Calculated properties

Compound & System & Method & Remark & Result \\
\hline
amorphous InGaZnO$_{4}$ generated with a cooling rate of 3 K/ps & O atom (bonded to 1 In, 2 Ga and 1 Zn; 3.18 Å from the defect) at interstitial H (charge +1; as a hydroxyl; nearest metals Zn at 2.3 Å, In at 2.7 Å, In at 2.7 Å, In at 2.8 Å and Zn at 3.0 Å) & LAK on r²SCAN geometries & such values missed their lab check; a learned potential made the glass & C_Q (e²qQ/h) of ¹⁷O 3.17 MHz \\
a-InGaO (In:Ga = 1:5) & O atom (bonded to 2 In and 2 Ga at 1.97 to 2.22 Å), quenched sample no. 2, free of defects & r²SCAN with semicore states & such values missed their lab check; a learned potential made the glass & C_Q (e²qQ/h) of ¹⁷O 1.77 MHz \\
amorphous In-Ga-Zn oxide (In:Ga:Zn = 1:3:2) & O atom (bonded to 1 In and 2 Ga; 3.55 Å from the defect) at an O vacancy (charge +2; the missing O was bonded to 2 In and 1 Zn; nearest metals In at 2.2 Å, In at 2.5 Å, Zn at 2.7 Å, Ga at 3.4 Å and Ga at 3.5 Å) & r2SCAN & such values missed their lab check; a learned potential made the glass; includes a lasting rearrangement of the glass & C_Q (e²qQ/h) of ¹⁷O -2.76 MHz; asymmetry parameter of the nuclear quadrupole interaction 0.66 \\
amorphous In-Ga-Zn-O (In:Ga:Zn = 3:1:2) & O atom (bonded to 3 In and 1 Zn; 2.95 Å from the defect) at an O vacancy holding one H (charge +1; as H on metal; the missing O was bonded to 4 In; nearest metals In at 2.1 Å, In at 2.3 Å, In at 2.3 Å, In at 2.5 Å and Ga at 3.5 Å) & LAK on r²SCAN geometries & such values missed their lab check; a learned potential made the glass; the sign means little, as η is near 1 & C_Q (e²qQ/h) of ¹⁷O 2.66 MHz \\
amorphous In-Ga-Zn-O (In:Ga:Zn = 2:2:1) & O atom (bonded to 4 In at 2.08 to 2.19 Å), quenched sample no. 7, free of defects & LAK on r²SCAN geometries & such values missed their lab check; a learned potential made the glass & C_Q (e²qQ/h) of ¹⁷O 1.19 MHz \\
amorphous In-Ga oxide (In:Ga = 1:2) & O atom (bonded to 2 In and 2 Ga at 1.89 to 2.24 Å), defect-free, quenched sample 2 & r2SCAN & such values missed their lab check; a learned potential made the glass; the sign means little, as η is near 1 & C_Q (e²qQ/h) of ¹⁷O 2.40 MHz; asymmetry parameter of the nuclear quadrupole interaction 0.92 \\
amorphous In-Ga-Zn-O (In:Ga:Zn = 4:2:3) & O atom (bonded to 1 In and 3 Zn; 3.91 Å from the defect) at an O vacancy (charge +2; the missing O was bonded to 2 In and 2 Zn; nearest metals In at 2.2 Å, Zn at 2.3 Å, Zn at 2.4 Å, In at 2.5 Å and In at 3.4 Å) & r2SCAN & such values missed their lab check; a learned potential made the glass & C_Q (e²qQ/h) of ¹⁷O -3.30 MHz; asymmetry parameter of the nuclear quadrupole interaction 0.35 \\
amorphous In-Ga oxide (In:Ga = 3:1) & O atom (bonded to 3 In and 1 Ga at 1.87 to 2.56 Å), defect-free, quenched sample 2 & HSE06 on r²SCAN geometries & such values missed their lab check; a learned potential made the glass & C_Q (e²qQ/h) of ¹⁷O 3.48 MHz \\
amorphous In-Ga-Zn-O (In:Ga:Zn = 5:1:6) & O atom (bonded to 1 In and 3 Zn at 1.88 to 2.19 Å), quenched sample no. 4, free of defects & r2SCAN & such values missed their lab check; a learned potential made the glass & C_Q (e²qQ/h) of ¹⁷O -2.81 MHz; asymmetry parameter of the nuclear quadrupole interaction 0.37 \\
amorphous In-Ga-Zn-O (In:Ga:Zn = 3:2:1) & O atom (bonded to 2 In and 2 Ga; 3.45 Å from the defect) at an O vacancy (charge +2; the missing O was bonded to 2 In and 1 Zn; nearest metals In at 2.3 Å, In at 2.6 Å, Zn at 2.8 Å, Ga at 2.9 Å and Ga at 3.4 Å) & r2SCAN & such values missed their lab check; a learned potential made the glass & C_Q (e²qQ/h) of ¹⁷O -3.04 MHz; asymmetry parameter of the nuclear quadrupole interaction 0.40 \\
amorphous In-Ga-Zn-O (In:Ga:Zn = 2:1:1) & O atom (bonded to 3 In at 2.05 to 2.18 Å), quenched sample no. 2, free of defects & HSE06 on r²SCAN geometries & such values missed their lab check; a learned potential made the glass & C_Q (e²qQ/h) of ¹⁷O 3.72 MHz \\
a-In$_{2}$O$_{3}$ & O atom (bonded to 3 In; 2.86 Å from the defect) at interstitial H (charge -1; as H on metal; nearest metals In at 1.8 Å, In at 2.0 Å, In at 2.8 Å, In at 3.2 Å and In at 3.3 Å) & LAK on r²SCAN geometries & such values missed their lab check; a learned potential made the glass; usually not the lowest form at this charge; the sign means little, as η is near 1 & C_Q (e²qQ/h) of ¹⁷O 5.50 MHz \\
a-InGaO (In:Ga = 2:1) & O atom (bonded to 2 In and 2 Ga; 3.04 Å from the defect) at an O vacancy holding one H (charge +1; as H on metal; the missing O was bonded to 2 In and 1 Ga; nearest metals In at 2.0 Å, In at 2.1 Å, Ga at 2.8 Å, In at 3.1 Å and Ga at 3.2 Å) & r2SCAN & such values missed their lab check; a learned potential made the glass; includes a lasting rearrangement of the glass & C_Q (e²qQ/h) of ¹⁷O 4.59 MHz; asymmetry parameter of the nuclear quadrupole interaction 0.86 \\
a-InZnO (In:Zn = 1:5) & O atom (bonded to 4 Zn; 3.58 Å from the defect) at an O vacancy (charge 0; the missing O was bonded to 1 In and 3 Zn; nearest metals Zn at 1.6 Å, Zn at 1.7 Å, In at 2.2 Å, Zn at 2.6 Å and Zn at 3.1 Å) & LAK on r²SCAN geometries & such values missed their lab check; a learned potential made the glass & C_Q (e²qQ/h) of ¹⁷O 2.48 MHz \\
amorphous In-Ga-Zn-O (In:Ga:Zn = 10:1:1) & O atom (bonded to 4 In; 2.39 Å from the defect) at an O vacancy (charge +2; the missing O was bonded to 4 In; nearest metals In at 2.1 Å, In at 2.4 Å, In at 2.6 Å, In at 2.6 Å and Zn at 3.4 Å) & LAK on r²SCAN geometries & such values missed their lab check; a learned potential made the glass & C_Q (e²qQ/h) of ¹⁷O 2.12 MHz \\
a-InZnO (In:Zn = 1:1) & O atom (bonded to 4 In at 2.15 to 2.45 Å), quenched sample no. 2, free of defects & HSE06 on r²SCAN geometries & such values missed their lab check; a learned potential made the glass & C_Q (e²qQ/h) of ¹⁷O 1.78 MHz \\